First-principles data

formula; space group; case; method; independent-particle refractive index in the long-wavelength limit; long-wavelength birefringence in the independent-particle approximation; measured
rhombohedral MgFe₂PdO₆; R3; gap: own, wavelength: 589, thickness: 200; r2SCAN+U with independent particles and r2SCAN+U's gap, at long wavelengths; 2.86; 0.014; -
rhombohedral AlCr₁₂Rh₇O₄₈; R3; gap: HSE06, wavelength: 589, thickness: 30; r2SCAN+U with independent particles and HSE06's gap, at long wavelengths; 2.59; 0.004; -
2H-cuprous ferrite; -; gap: HSE06, wavelength: 589, thickness: 30; r2SCAN+U with independent particles and HSE06's gap, at long wavelengths; 2.58; 0.108; -
orthorhombic DyCuO₃; Pnma; gap: HSE06, wavelength: 589, thickness: 30; r2SCAN+U+rVV10 with independent particles and HSE06's gap, at long wavelengths; 2.81; 0.134; -
hexagonal silicon carbide (SiC); P6₂22; gap: HSE06, wavelength: 589, thickness: 500; r2SCAN with independent particles and HSE06's gap, at long wavelengths; 3.03; 0.008; "SiC (6H, P63mc): refractive index 2.8 (at 400 nm); SiC (phase not stated): size of the birefringence 0.043 (visible)"
monoclinic La₂Ti₄O₁₁; P2₁; gap: HSE06, wavelength: 589, thickness: 500; r2SCAN with independent particles and HSE06's gap, at long wavelengths; 2.34; 0.128; -
GaAl5Te9; Cm; gap: HSE06, wavelength: 589, thickness: 500; r2SCAN with independent particles and HSE06's gap, at long wavelengths; 2.69; 0.076; -
orthorhombic Mg₆NbO₈; Cmme; gap: G0W0, wavelength: 589, thickness: 500; r2SCAN with independent particles and G0W0's gap, at long wavelengths; 1.87; 0.259; -